- Tl2AgYCl6 (P21/c): r2SCAN+rVV10 average volume of thallium atoms by Bader partitioning 30.9 Å^3, average volume of silver atoms by Bader partitioning 18.9 Å^3, average volume of yttrium atoms by Bader partitioning 13.8 Å^3, average volume of chlorine atoms by Bader partitioning 30.3 Å^3